crystal & symmetry & case & functional & remark & result \\
\hline
TiCuAl6 & Cmmm & neutral Cu-on-Ti antisite, 32-atom cell, from the pure elements & hybrid DFT (HSE06) & doubtful: it includes the strain energy of another functional's geometry & E$_f$ 1.91 eV \\
Fe$_6$Nb$_6$SO$_{23}$ & P1 & - & DFT (PBEsol) & not the ground state & lattice parameter a 7.768 Å; unit-cell parameter b 7.955 Å; cell length c 8.507 Å \\
Ti$_2$NbRu$_6$Al$_3$ intermetallic & P$\bar{3}$m1 & neutral Nb$_{Ru}$ (next to 4 Al, 3 Nb and 1 Ti), 36-atom cell, from the pure elements & hybrid DFT (HSE06) & doubtful: it includes the strain energy of another functional's geometry & E$_f$ 1.74 eV \\
hafnium titanium tantalum nitride Hf$_3$Ti$_2$TaN$_6$ & C2/m & (010) slab, 4.7 Å film & hybrid DFT (HSE06) & - & work function Φ 3.24 eV \\